Calculated properties

We ran HSE on a vacancy of In beside an adatom of H in free-standing monolayer InSe (remark: a lower bound, as the guest's own compounds aren't counted; not checked against measurements) and found that its energy of formation when neutral, indium-rich, taking hydrogen from H<sub>2</sub> gas is 2.08 eV and its energy of formation when neutral, selenium-rich, taking hydrogen from H<sub>2</sub> gas is 0.79 eV.
We ran r²SCAN+rVV10 on a surface O atom (bonded to H and Si, and to Al of the adsorbate; donating an H bond to O; 0.1 Å above the adsorbate-free surface's top heavy atom) beside intact adsorbed AlMe3 on 4H-SiC(0001) with a monolayer of OH (one on each top Si site) (areal coverage of 1.02 per square nanometer) (remark: an idealized termination) and found that its bond distance R(O–H) is 1.00 Å, its bond distance R(O–Si) is 1.71 Å, its O–Al bond length to the adsorbate is 2.06 Å and its hydrogen-bond distance from the donated H to the O acceptor is 1.77 Å.
We ran r²SCAN+rVV10 on the reaction O-H* + ZnMe2 → O-ZnMe* + CH4 (first ligand exchange) on hydroxylated α-Al2O3(0001), with 15.3 bridging OH per nm² (1.37 nm² cell) and found that its new Zn-O bond length in the product is 1.86 Å.
We ran LAK with a full core hole on r²SCAN geometries on an O atom (neighbours Zn at 1.88 Å (which has 4 O), Zn at 1.91 Å (3 O), Zn at 1.93 Å (4 O)) in amorphous GaZnO_x (Ga/Zn = 1/2) (melt-quench model no. 4, without defects, 1 eV smearing, energy calibration from the experimental ZnO peak position) (remark: such values missed their lab check; a learned potential made the glass) and found that its photon energy at which the O K-edge absorption cross section first reaches 0.25 Mb is 531.65 eV, its center of gravity of the O K-edge absorption from 528 to 548 eV is 538.35 eV, its O K-edge XAS peak position (1st of 4 peaks) is 533.8 eV, its O K-edge absorption peak energy (2nd of 4 peaks) is 541.9 eV, its energy of the 3rd of 4 peaks in the O K-edge XAS spectrum is 544.1 eV and its energy position of peak 4 of 4 in the O K-edge X-ray absorption near-edge structure is 546.9 eV.
We ran HSE06 ΔSCF on r²SCAN+rVV10 geometries on a C atom (in C4FeO4; bonded to O and Fe; one of 4 alike) of the adsorbed product of the step Fe(CO)5 → Fe(CO)4* + CO on hydroxylated monoclinic HfO2(-111), with 2.3 terminal OH and 2.3 bridging OH per nm² (coverage 0.76 per nm²) (remark: not checked against measurements; the product may have lower forms; less sure, as electrons probably drifted into a level that the hole pulls down) and found that its core-level C 1s binding-energy shift (relative to C bonded to O and Fe in gaseous Fe(CO)5, a mean over 5 such atoms) is -1.74 eV.
When the ligand transfer F* + TaCl5 → Cl* + TaFCl4, which hands Cl to a top Li atom (originally bonded to 5 F) on LiF (100) (surface area of 1.18 nm² per cell) is calculated with RPBE//r²SCAN+rVV10 (remark: not checked against measurements), the adsorption energy before reaction (negative if bound) is -0.09 eV, the reaction energy at infinite separation of both reactants and products is 0.14 eV, the final-state energy before desorption, relative to the separated reactants is 0.31 eV and the E<sub>des</sub> of the gaseous product is -0.17 eV.
We ran B2GP-PLYP-D3(BJ)//ωB97X-D3(BJ) on gaseous SbCl3(NMe3) (name: trichloro(trimethylamine)antimony) (remark: not checked against measurements) and found that its ionisation energy (vertical) is 9.08 eV, its ionization energy (adiabatic, cation in loosely held pieces) is 7.83 eV, its AEA is 1.50 eV and its E(neutral) − E(anion) at the anion's equilibrium geometry is 3.34 eV.
When an O atom (bonded to C, and to Ti of the surface) of intact adsorbed EtCOOH on hydroxyl-covered anatase TiO<sub>2</sub>(001) with a terminal OH density of 4.7 × 10¹⁴ cm⁻² (areal coverage of 0.78 per square nanometer) is calculated with PBEsol ΔSCF on r²SCAN+rVV10 geometries (remark: the real surface's full reconstruction is left out), the O 1s core ionization energy (relative to the vacuum level of the surface with no adsorbate, calibrated using one experimental peak) is 537.73 eV and the oxygen 1s core-electron binding energy shift (ΔCEBE) from the same level in the substrate is 2.04 eV.
We ran LC-ωPBE-D3(BJ)/SMD//B3LYP-D4 with no outer waters and a literature proton hydration energy on the deprotonation of aqueous [Ce(H<sub>3</sub>SiO<sub>4</sub>)(H<sub>2</sub>O)<sub>7</sub>]³⁺ to give [Ce(H<sub>3</sub>SiO<sub>4</sub>)(OH)(H<sub>2</sub>O)<sub>6</sub>]²⁺ and H⁺ (ligand, in any protonation state: silicate) (remark: the same calculation in ωB97M-V/SMD missed its lab check; the method's mean absolute error on like measurements is 4.1 log units) and found that its pK_a at 25 °C is -1.6.
We ran harmonic transition-state theory on rev-vdW-DF2 on adsorbed HCOOH → adsorbed HCOO + adsorbed H on Ru(10-15) bearing 2.4 Me-amd ligands per nm² (1.69 nm² cell, Me-amd: N,N'-dimethylacetamidinate) (remark: this method missed its lab check on clean surfaces' barriers; any barrier to entering the layer is left out) and found that its log10 of the reactive sticking coefficient at 300 °C, neglecting site blocking by the layer is 0.0.
We ran harmonic transition-state theory on RPBE//rev-vdW-DF2 on the reaction Ti(Cp)* + H* → Ti* + CpH* on Si/Ti-terminated C54-TiSi2(131) (axes a < b < c) (remark: only an estimate, as no saddle converged) and found that its log10 k<sub>fwd</sub> (s⁻¹ per site, unit coverages) at 200 °C is -14.5, its log10 k<sub>fwd</sub> (s⁻¹ per site, unit coverages) at 300 °C is -9.6, its log10 k<sub>fwd</sub> (s⁻¹ per site, unit coverages) at 400 °C is -6.2 and its log10(k<sub>rev</sub>/s⁻¹) at 300 °C, per site at unit coverages is 6.9.
We ran PBEsol on HSE06 geometries on B on Mg's site next to Ti on Mg's site in MgO (Fm-3m) (charge 0, spin 3/2, about C1 symmetry, nucleus: O with 1 B at 1.54 Å and 5 Mg at 2.08 to 2.37 Å, 3.49 Å from the atom with the most spin) (remark: a state with opposed spins is lower; the ground state is unsure) and found that its a<sub>iso</sub>(¹⁷O) is -25.4 MHz, its anisotropic ¹⁷O hyperfine coupling constant b (A∥ = a + 2b) is -1.59 MHz, its C<sub>Q</sub>(¹⁷O) is -4.24 MHz and its site spin magnetisation (Voronoi-cell integration) is 0.042 electrons.
We ran r²SCAN on a Ga atom (bonded to 4 O; 3.51 Å from the defect) at an O vacancy with one H 2.3 Å away (charge -1; as H on metal; the missing O was bonded to 2 In and 2 Zn; the metals nearest to the vacant site are Zn at 1.6 Å, In at 1.8 Å, Zn at 1.9 Å, In at 2.3 Å and Ga at 3.4 Å) in amorphous InGaZnO4 (cooled at 270 K/ps) (remark: not checked against measurements; a learned potential made the glass; it may ionize in a larger cell; metals trap two of the electrons, and in HSE06 such forms are almost never as stable as charge +1; without the cell's charged background, about 0.2 eV higher per unit of positive charge; with the core hole its sign may differ) and found that its Ga 1s binding energy shift without final-state effects, relative to the Ga average in the defect-free film is -0.16 eV and its Ga 1s BE shift (initial state only, same atom, defective minus pristine) is -0.02 eV.
We ran GGA-PBEsol on an interstitial C atom in Au (gold) (Fm-3m) (most stable configuration on the diffusion path) (remark: this method missed its lab check) and found that its isotropic elastic dipole (positive for lattice expansion) is 13.6 eV.
When Os<sub>i</sub> diffusion in N3 Ta4 (I4/mmm) (defect rock salt, vacancies ordered) is calculated with r²SCAN, the osmium Bader net charge in the minimum-energy state is -1.51 e, the Os magnetic moment in the lowest-energy configuration is 0 μ_B, the relaxation volume in the lowest-energy state is 18.7 Å^3 and the shortest Os-Ta distance in the lowest-energy state is 2.32 Å.
We ran PBE0-D3(BJ) on r²SCAN+rVV10 geometries on one N2 molecule in Hf<sub>2</sub>Si<sub>2</sub>O<sub>5</sub>N<sub>2</sub> (amorphous) (most stable site in a single supercell, center 3.06 Å from the nearest unperturbed host atom, shortest guest–host distance d(N–Hf) = 2.63 Å) (remark: not checked against measurements; a learned potential made the glass) and found that its E(host + dissolved gas) − E(host) − E(free gas) is -0.53 eV.